Calculated properties

r2SCAN on HSE06 geometries predicts that a F–Nb defect pair (F_O–Nb_Zr) in baddeleyite (zirconium(IV) oxide) (charge 0, spin 1, on the O site with 3 Zr at a mean 2.09 Å, about C1 symmetry, nucleus: Zr with 7 O at 2.06 to 2.27 Å, 3.38 Å from the atom with the most spin) has a Voronoi spin population of the atom of 0.013 electrons.

r2SCAN on HSE06 geometries predicts that a Si–N defect pair (Si_Hf–N_i) in monoclinic hafnium(IV) oxide (P21/c) (charge +2, spin 1/2, about C1 symmetry, nucleus: O with 3 Hf at 2.05 to 2.13 Å, 2.51 Å from the atom with the most spin) has a Voronoi spin population of the atom of 0.014 electrons.

r2SCAN on HSE06 geometries gives Ir on a lattice site (Ir_C) in cubic diamond (carbon) (charge 0, spin 1/2, about C3v symmetry, nucleus: Ir with 12 C at 1.84 to 2.58 Å, part of the defect and with the most spin) a Voronoi spin population of the atom of 0.278 electrons.

PBEsol on HSE06 geometries gives Au at the Si position (Au_Si) in 3C-carborundum (F-43m) (3C polytype, charge -2, spin 1/2, about Cs symmetry, nucleus: Si with 4 C at 1.81 to 1.90 Å, 4.99 Å from the atom with the most spin) a Voronoi spin population of the atom of 0.006 electrons.

DD-PBE0 on HSE06 geometries predicts that an As–vacancy defect pair (As_Ga–V_Ga) in zinc-blende gallium monoarsenide (charge 0, spin 1/2, about C1 symmetry, nucleus: As with 4 Ga at 2.45 to 2.47 Å, 4.05 Å from the atom with the most spin) (remark: probably depends on the cell's size) has a Voronoi spin population of the atom of 0.039 electrons.

PBEsol on HSE06 geometries gives a Ga-vacancy complex (Ga_Ge–V_Ge) in diamond-cubic germanium (Fd-3m) (at the measured lattice, charge -2, spin 1/2, about Cs symmetry, nucleus: Ge with 4 Ge at 2.45 Å, 4.29 Å from the atom with the most spin, mean of 2 alike) (remark: probably depends on the cell's size; sensitive to the k-mesh) a Voronoi spin population of the atom of 0.016 electrons.

r2SCAN on HSE06 geometries gives a Si–Zn defect pair (Si_In–Zn_In) in bixbyite diindium trioxide (Ia-3) (charge +1, spin 1/2, on the In site with 6 O at a mean 2.19 Å and the In site with 6 O at a mean 2.19 Å, about C1 symmetry, nucleus: Si with 4 O at 1.65 to 1.68 Å, part of the defect, 2.63 Å from the atom with the most spin) (remark: a lower, rearranged state exists) a Voronoi spin population of the atom of -0.009 electrons.

PBEsol on HSE06 geometries gives Ni at the Ti position (Ni_Ti) in anatase titanium(IV) oxide (charge -1, spin 1/2, about D2d symmetry, nucleus: Ti with 6 O at 1.85 to 1.99 Å, 3.75 Å from the atom with the most spin, mean of 4 alike) a Voronoi spin population of the atom of 0.019 electrons.

PBEsol on HSE06 geometries gives Mn at the Si position (Mn_Si) in sinoite (disilicon dinitride oxide) (charge -1, spin 2, about C1 symmetry, nucleus: Si with 1 O at 1.64 Å and 3 N at 1.67 to 1.74 Å, 3.13 Å from the atom with the most spin) a Voronoi spin population of the atom of 0.018 electrons.

DD-PBE0 on HSE06 geometries predicts that a F–Hf defect pair (F_O–Hf_Y) in C-type yttrium sesquioxide (charge -2, spin 1, on the Y site with 6 O at a mean 2.28 Å, about C1 symmetry, nucleus: Y with 6 O at 2.24 to 2.39 Å, 3.79 Å from the atom with the most spin) has a Voronoi spin population of the atom of 0.137 electrons.

DD-PBE0 on HSE06 geometries predicts that a N–Zn defect pair (N_O–Zn_Sn) in rutile tin(IV) oxide (P42/mnm) (charge +2, spin 1/2, about C1 symmetry, nucleus: Sn with 6 O at 2.03 to 2.30 Å, 3.34 Å from the atom with the most spin) has a Voronoi spin population of the atom of 0.002 electrons.

r2SCAN on HSE06 geometries gives a F–P defect pair (F_O–P_Si) in hafnium(IV) silicate (HfSiO4) (I41/amd) (charge +1, spin 1/2, about Cs symmetry, nucleus: P with 3 O at 1.54 Å, part of the defect and with the most spin) (remark: this charge is never the stable one) a Voronoi spin population of the atom of 0.497 electrons.

PBEsol on HSE06 geometries predicts that O on P's site next to Si on Ga's site in zinc-blende GaP (F-43m) (charge +1, spin 1/2, about Cs symmetry, nucleus: P with 4 Ga at 2.33 to 2.37 Å, 2.33 Å from the atom with the most spin, mean of 2 alike) (remark: this charge is never the stable one) has a Voronoi spin population of the atom of 0.037 electrons.

HSE06 gives Au at the Al position (Au_Al) in wurtzite aluminium nitride (charge 0, spin 1, about C1 symmetry, nucleus: Au with 4 N at 2.11 to 2.18 Å, part of the defect and with the most spin) a Voronoi spin population of the atom of 0.627 electrons, a Ns↑ − Ns↓ in the atom's PAW sphere of -0.019 electrons, a PAW-sphere p spin population of the atom of 0.082 electrons and a d-orbital spin population in the atom's PAW sphere of 0.524 electrons.

r2SCAN on HSE06 geometries gives Mn at the La position (Mn_La) in hexagonal lanthanum sesquioxide (P-3m1) (charge -1, spin 5/2, about C3v symmetry, nucleus: La with 7 O at 2.39 to 2.73 Å, 5.83 Å from the atom with the most spin, mean of 3 alike) a Voronoi spin population of the atom of 0.001 electrons.

HSE06 predicts that a C–W defect pair (C_O–W_Hf) in ordered Hf0.5Zr0.5O2 (Pc) (polar orthorhombic phase, Hf and Zr in alternate (001) planes, charge -1, spin 1/2, on the O site with 1 Hf and 2 Zr at a mean 2.11 Å, about C1 symmetry, nucleus: Zr with 6 O at 2.05 to 2.25 Å and 1 C at 2.22 Å, 3.17 Å from the atom with the most spin) has a Voronoi spin population of the atom of 0.007 electrons, a Ns↑ − Ns↓ in the atom's PAW sphere of -0.001 electrons and a d-orbital spin population in the atom's PAW sphere of 0.004 electrons.